Computed values

Tl2HSBr (P21/m) was studied in r²SCAN, where its d$_{min}$(Tl–first shell) equals 3.092 angstrom and its distance from Tl to its farthest first-shell neighbor equals 3.697 angstrom. Tl$_{2}$CaI$_{4}$ (C2/m, No. 12) was studied in PBEsol, where its d$_{min}$(Tl–first shell) equals 3.358 angstrom and its distance from Tl to its farthest first-shell neighbor equals 3.670 angstrom.